DFT results

Ba1 Pb4 S6 Sn1 in C2/m, No. 12
functional: HSE06
ρ_calc: 6.456 g/cm3
mean NN distance: 2.919 Å
lattice parameter along the a axis: 7.420 Å
cell length b: 12.73 Å
length of lattice vector c: 7.362 Å
β (conventional cell): 109.2 deg

CoBi2O6 in P-31m, +0.8% uniaxial strain along [0001]
functional: r²SCAN
remark: doubtful: two programs disagree under PBEsol
length of lattice vector c: 4.422 Å
mean NN distance: 2.122 Å
distance from oxygen to the closest atom in its first coordination shell: 2.120 Å
largest O–ligand distance in the first coordination shell: 2.131 Å
average Poisson strain: -0.179 %

PbCd3Se2Te2 in Cm
functional: HSE06
directionally averaged hole effective mass (harmonic mean): 0.648 m_e

Ag1 Be1 Cu1 Ge1 S4 in I-4, No. 82, using the BeCuAgGeSe4 cell parameters
functional: PBEsol
remark: without LO-TO splitting
maximum zone-center phonon frequency (no LO-TO splitting): 417 1/cm